adsorbed TiH(CH3)Cl2 on Al-terminated Al3Ti(110); rev-vdW-DF2 (remark: this method missed its lab check); formation energy ΔEf with respect to solid titanium and gaseous CH4, HCl and H2 -3.93 eV
Al(C2H5)F adsorbed on Al/Ir-terminated IrAl(110); optB88-vdW//rev-vdW-DF2 (remark: the same calculation in rev-vdW-DF2 missed its lab check); formation energy ΔEf with respect to solid aluminum and gaseous CH4, HF and H2 -2.29 eV